We ran harmonic transition-state theory on r²SCAN+rVV10//rev-vdW-DF2 on loss of one Cl atom from adsorbed Al(CH₃)₂Cl to the surface, forming Al(CH₃)₂* and Cl*, on Al-terminated Al₃Ti(110) (remark: the same calculation in rev-vdW-DF2 missed its lab check on barriers; an adsorbate has partly split; only an estimate, as no saddle converged) and found that its 200 °C forward rate constant, log10(k/s⁻¹) is 13.0, its 300 °C forward rate constant, log10(k/s⁻¹) is 13.1 and its 400 °C forward rate constant, log10(k/s⁻¹) is 13.1.